Calculations on the reaction Rh(cod)(Cp)* + O* → Rh(Cp)* + cyclo[CH(O)CH2CH2CHCHCH2CH2CH]* on Rh(111) precovered with 5.1 O per nm² (1.57 nm² cell, cod: 1,5-cyclooctadiene) with r2SCAN+rVV10//rev-vdW-DF2 (remark: the same calculation in rev-vdW-DF2 missed its lab check on clean surfaces' barriers; the barrier may be too high, as the path starts above the reactants' lowest state; the clean surface's value is doubtful; only an estimate, as no saddle converged; the slab's lower magnetic state isn't used; the clean surface's cell may differ in width) yield an energy of the transition state less that on the clean surface, both relative to the gas of 2.64 eV. With rev-vdW-DF2, we obtain for the elementary step Si₃H₈* → H* + SiH₃SiHSiH₃* on an Si-terminated MnP-type RhSi(011) slab (lattice setting b < a < c) carrying 12.6 preadsorbed Si per nm² (slab area 1.58 × 10⁻¹⁴ cm² per cell) (remark: this method missed its lab check on clean surfaces' barriers; the search may have missed a lower arrangement of the layer; the clean surface was searched harder than the layer; it binds differently on the clean surface) an energy of the transition state less that on the clean surface, both relative to the gas of -0.08 eV. Calculations on the reaction Ru(C2H5)Cp(CO)2* → Ru(C2H5)(CO)2* + (Cp)* on Ru(10-15) precovered with 8.9 O per nm² (slab area 1.69 × 10⁻¹⁴ cm² per cell) with rev-vdW-DF2 (remark: this method missed its lab check on clean surfaces' barriers; the layer has a lower arrangement that the search missed; the layer rearranges into a higher form than its reference, and a lower one may exist; the search may have missed a lower arrangement of the layer; DFT didn't follow the whole path; it binds differently on the clean surface; the clean surface's value is doubtful) yield an energy of the transition state less that on the clean surface, both relative to the gas of 2.65 eV. With RPBE//rev-vdW-DF2, we obtain for Si₃H₈* → SiH₃SiHSiH₃* + H* on O-precovered, Si-terminated Mo₃Si(110) (17.0 O/nm²) (slab area 1.35 × 10⁻¹⁴ cm² per cell) (remark: the layer has a lower arrangement that the search missed; the saddle has no imaginary mode on a rigid slab; the surface itself rearranges; counts from the reactant's rearranged layer; the top may be too high, as its layer is in a higher form than the reactant's; the search may have missed a lower arrangement of the layer; may include a further rebuilding of the surface; it binds differently on the clean surface) an energy of the transition state less that on the clean surface, both relative to the gas of 2.57 eV. With rev-vdW-DF2, we obtain for the surface reaction SiH₃Cl* → SiH₂Cl* + H* on silicon-terminated CoSi₂(111) precovered with 1.3 iPr-amd/nm² (1.49 nm² cell, iPr-amd: N,N'-diisopropylacetamidinate) (remark: this method missed its lab check on clean surfaces' barriers; the clean surface's cell may differ in width; DFT didn't follow the whole path; the clean surface's value is doubtful; it binds differently on the clean surface) an energy of the transition state less that on the clean surface, both relative to the gas of 0.15 eV. Calculations on the surface reaction CH₃CH(CH₃)OH* → CH₃C(CH₃)OH* + H* over Mo(110) in the presence of 2.3 adsorbed acac groups per nm² (1.75 nm² cell, acac: acetylacetonate) with r2SCAN+rVV10//rev-vdW-DF2 (remark: the same calculation in rev-vdW-DF2 missed its lab check on clean surfaces' barriers; the layer has a lower arrangement that the search missed; the barrier may be too high, as the path starts above the reactants' lowest state; the clean surface's cell may differ in width) yield an energy of the transition state less that on the clean surface, both relative to the gas of 0.59 eV. With RPBE//rev-vdW-DF2, we obtain for the splitting of surface-bound HCOOH into surface-bound CHOH and one oxygen adatom on iridium (211) precovered with methylcyclopentadienyl at an areal density of 1.6 nm⁻² (slab area 1.82 × 10⁻¹⁴ cm² per cell) (remark: the clean surface's cell may differ in width) an energy of the transition state less that on the clean surface, both relative to the gas of -0.12 eV. Calculations on the formation of SiH₂Cl* and Cl* from SiH₂Cl₂* on the Ni/Si-terminated NiSi(111) slab with CO preadsorbed at a surface density of 8.6 nm⁻² (slab area 1.16 × 10⁻¹⁴ cm² per cell) with optB88-vdW//rev-vdW-DF2 (remark: the same calculation in rev-vdW-DF2 missed its lab check on clean surfaces' barriers; the barrier may be too high, as the path starts above the reactants' lowest state; the layer rearranges into a higher form than its reference, and a lower one may exist; the clean surface's value is doubtful; it binds differently on the clean surface) yield an energy of the transition state less that on the clean surface, both relative to the gas of 2.80 eV. With r2SCAN+rVV10//rev-vdW-DF2, we obtain for the reaction AlCl3* → AlCl2* + Cl* on Al-terminated θ-CuAl2(001) precovered with 2.2 acac per nm² (1.83 nm² cell, acac: acetylacetonate) (remark: the same calculation in rev-vdW-DF2 missed its lab check on clean surfaces' barriers; the saddle has no imaginary mode on a rigid slab; the surface itself rearranges; counts from the reactant's rearranged layer; the top may be too high, as its layer is in a higher form than the reactant's; the clean surface's cell may differ in width) an energy of the transition state less that on the clean surface, both relative to the gas of 0.04 eV. With rev-vdW-DF2, we obtain for HCl* → Cl* + H* on RhAl(110) (Al/Rh-terminated) with 8.9 O/nm² preadsorbed (slab area 1.01 × 10⁻¹⁴ cm² per cell) (remark: this method missed its lab check on clean surfaces' barriers; the saddle has no imaginary mode on a rigid slab; the surface itself rearranges; may include a further rebuilding of the surface; the clean surface's value is doubtful) an energy of the transition state less that on the clean surface, both relative to the gas of -0.15 eV. With optB88-vdW//rev-vdW-DF2, we obtain for the dissociation of adsorbed Si₃H₈ into adsorbed SiH₃SiHSiH₃ and H on Co/Si-terminated CoSi(100) with 8.5 preadsorbed Cl atoms per nm² (slab area 1.17 × 10⁻¹⁴ cm² per cell) (remark: the same calculation in rev-vdW-DF2 missed its lab check on clean surfaces' barriers; the surface itself rearranges; the layer rearranges into a higher form than its reference, and a lower one may exist; the barrier may be too low, as DFT didn't follow the whole path; it binds differently on the clean surface; the clean surface's value is doubtful) an energy of the transition state less that on the clean surface, both relative to the gas of 4.04 eV. With RPBE//rev-vdW-DF2, we obtain for the surface step Si₂H₆* + Cl* → SiH₃SiH₂* + HCl* on the Si-terminated NbSi₂(101̄2) surface carrying 9.1 preadsorbed Cl per nm² (slab area 1.53 × 10⁻¹⁴ cm² per cell) (remark: the layer has a lower arrangement that the search missed; the barrier may be too high, as the path starts above the reactants' lowest state; the surface itself rearranges; the layer rearranges into a higher form than its reference, and a lower one may exist; the search may have missed a lower arrangement of the layer; may include a further rebuilding of the surface; it binds differently on the clean surface) an energy of the transition state less that on the clean surface, both relative to the gas of 2.13 eV.